Calculated properties

Q: What does r²SCAN, with independent particles give for Sc4Mg3Zn (P4/mmm)?
A: The imaginary part of the film's refractive index at 193 nm is 2.40, the refractive index n of the film at 193 nm is 0.82 and the thickness needed to block 193 nm light to OD 3 is 47 nm.

Q: What does r²SCAN, with independent particles give for TiGe2 (Cmcm)?
A: The imaginary part of the film's refractive index at 193 nm is 3.01, the refractive index n of the film at 193 nm is 1.32 and the thickness needed to block 193 nm light to OD 3 is 36 nm.

Task: estimate the r²SCAN, with independent particles result for Y5Ge2O12 (C2/m).
Answer: imaginary part of the film's refractive index at 193 nm 0.27 and refractive index n of the film at 193 nm 2.48

Q: What does r²SCAN with the gap of HSE06, with independent particles give for CsCdAsO$_{4}$ (P2$_{1}$/m)?
A: The imaginary part of the film's refractive index at 193 nm is 0.30 and the refractive index n of the film at 193 nm is 1.93.

Task: estimate the r²SCAN, with independent particles result for FePd$_{4}$ intermetallic (I4/m).
Answer: imaginary part of the film's refractive index at 193 nm 1.63 and refractive index n of the film at 193 nm 0.97

Q: What does r²SCAN, with independent particles give for ScMn$_{2}$ intermetallic (Cmcm)?
A: The imaginary part of the film's refractive index at 193 nm is 1.77, the refractive index n of the film at 193 nm is 1.01 and the thickness needed to block 193 nm light to OD 3 is 64 nm.

Task: estimate the r²SCAN, with independent particles result for rutile iridium(IV) oxide.
Answer: imaginary part of the film's refractive index at 193 nm 1.28, refractive index n of the film at 193 nm 2.35 and thickness needed to block 193 nm light to OD 3 81 nm

Q: What does r²SCAN+U with the gap of HSE06, with independent particles give for MnV2O5 (Cmcm)?
A: The imaginary part of the film's refractive index at 193 nm is 1.02 and the refractive index n of the film at 193 nm is 2.24.

Q: What does r²SCAN, with independent particles give for Zr$_{6}$FeSn$_{2}$ intermetallic (P-62m)?
A: The imaginary part of the film's refractive index at 193 nm is 2.19, the refractive index n of the film at 193 nm is 1.60 and the thickness needed to block 193 nm light to OD 3 is 49 nm.

Q: What does r²SCAN with the gap of HSE06, with independent particles give for potassium hexafluoroosmate(V) (KOsF$_{6}$) (R-3)?
A: The imaginary part of the film's refractive index at 193 nm is 0.33 and the refractive index n of the film at 193 nm is 2.44.

Task: estimate the r²SCAN+rVV10, with independent particles result for zinc tin bismuth antimonide (ZnSnBiSb) (R3m).
Answer: imaginary part of the film's refractive index at 193 nm 2.04 and refractive index n of the film at 193 nm 0.82

Q: What does r²SCAN, with independent particles give for Sc3RhZn2 (Cmmm)?
A: The imaginary part of the film's refractive index at 193 nm is 2.22 and the refractive index n of the film at 193 nm is 1.14.

Q: What does r²SCAN+U with the gap of HSE06, with independent particles give for pyrochlore Lu$_{2}$Mn$_{2}$O$_{7}$?
A: The imaginary part of the film's refractive index at 193 nm is 1.15 and the refractive index n of the film at 193 nm is 1.76.

Task: estimate the r²SCAN+rVV10, with independent particles result for La4Bi2O (I4/mmm).
Answer: imaginary part of the film's refractive index at 193 nm 1.78 and refractive index n of the film at 193 nm 1.09

Task: estimate the r²SCAN, with independent particles result for LiPu$_{4}$Ir$_{3}$ intermetallic (I4/mcm).
Answer: imaginary part of the film's refractive index at 193 nm 2.26 and refractive index n of the film at 193 nm 1.16

Q: What does r²SCAN+rVV10, with independent particles give for tsumoite (bismuth monotelluride)?
A: The imaginary part of the film's refractive index at 193 nm is 1.09 and the refractive index n of the film at 193 nm is 1.28.

Q: What does r²SCAN, with independent particles give for sodium palladium plutonium oxide (NaPd$_{6}$PuO$_{8}$) (Pm-3)?
A: The imaginary part of the film's refractive index at 193 nm is 1.46 and the refractive index n of the film at 193 nm is 1.86.

Task: estimate the r²SCAN+rVV10, with independent particles result for SrMgIn$_{2}$ intermetallic (Cmcm).
Answer: imaginary part of the film's refractive index at 193 nm 1.67, refractive index n of the film at 193 nm 0.54 and thickness needed to block 193 nm light to OD 3 70 nm

Task: estimate the r²SCAN with the gap of HSE06, with independent particles result for rubidium osmium oxide (Rb$_{2}$OsO$_{5}$) (I4mm).
Answer: imaginary part of the film's refractive index at 193 nm 1.11, refractive index n of the film at 193 nm 1.96 and thickness needed to block 193 nm light to OD 3 95 nm

Task: estimate the r²SCAN, with independent particles result for barium gadolinium molybdenum nitride (BaGdMo$_{2}$N$_{5}$) (P4/mmm).
Answer: imaginary part of the film's refractive index at 193 nm 1.23, refractive index n of the film at 193 nm 1.89 and thickness needed to block 193 nm light to OD 3 87 nm

Q: What does r²SCAN, with independent particles give for Nb$_{2}$MoRu intermetallic (Fm-3m)?
A: The imaginary part of the film's refractive index at 193 nm is 3.09, the refractive index n of the film at 193 nm is 0.97 and the thickness needed to block 193 nm light to OD 3 is 36 nm.

Task: estimate the r²SCAN, with independent particles result for praseodymium manganese germanide (PrMn$_{2}$Ge$_{2}$) (I4/mmm).
Answer: imaginary part of the film's refractive index at 193 nm 2.16 and refractive index n of the film at 193 nm 1.66

Q: What does r²SCAN, with independent particles give for GdIrIn intermetallic (P-62m)?
A: The imaginary part of the film's refractive index at 193 nm is 1.82, the refractive index n of the film at 193 nm is 1.44 and the thickness needed to block 193 nm light to OD 3 is 60 nm.

Task: estimate the r²SCAN+U with the gap of HSE06, with independent particles result for LiFeGe2O6 (C2/c).
Answer: imaginary part of the film's refractive index at 193 nm 0.63 and refractive index n of the film at 193 nm 2.03

Q: What does r²SCAN+rVV10, with independent particles give for bismuth nickel telluride (BiNiTe) (Pmn2$_{1}$)?
A: The imaginary part of the film's refractive index at 193 nm is 1.97 and the refractive index n of the film at 193 nm is 1.21.

Task: estimate the r²SCAN, with independent particles result for Cr3Si-type V$_{3}$Pt.
Answer: imaginary part of the film's refractive index at 193 nm 2.36, refractive index n of the film at 193 nm 1.40 and thickness needed to block 193 nm light to OD 3 46 nm

Task: estimate the r²SCAN+rVV10, with independent particles result for La$_{5}$Sb$_{4}$Te (Immm).
Answer: imaginary part of the film's refractive index at 193 nm 1.98 and refractive index n of the film at 193 nm 1.47

Q: What does r²SCAN with the gap of HSE06, with independent particles give for calcium copper titanium oxide (CaCu$_{3}$Ti$_{4}$O$_{12}$) (Im-3)?
A: The imaginary part of the film's refractive index at 193 nm is 1.52, the refractive index n of the film at 193 nm is 2.28 and the thickness needed to block 193 nm light to OD 3 is 68 nm.

Q: What does r²SCAN+U with the gap of HSE06, with independent particles give for Ni3(AsO4)2 (Cmce)?
A: The imaginary part of the film's refractive index at 193 nm is 0.66 and the refractive index n of the film at 193 nm is 2.16.

Q: What does r²SCAN, with independent particles give for HgBiSb (Cm)?
A: The imaginary part of the film's refractive index at 193 nm is 1.54 and the refractive index n of the film at 193 nm is 0.87.

Q: What does r²SCAN, with independent particles give for Sc$_{2}$GeS (R-3m)?
A: The imaginary part of the film's refractive index at 193 nm is 1.92 and the refractive index n of the film at 193 nm is 1.71.

Task: estimate the r²SCAN with the gap of HSE06, with independent particles result for Ti3GeO8 (P2/m).
Answer: imaginary part of the film's refractive index at 193 nm 1.23 and refractive index n of the film at 193 nm 1.83